Computed values

Formula & Space group & Theory & Volume [Å³/atom] \\
\hline
Ta$_{3}$N$_{3}$SeS$_{2}$ & Pmmn & B3LYP & 30.2 \\
CuHfF2 & P4/mmm & r²SCAN & 15.0 \\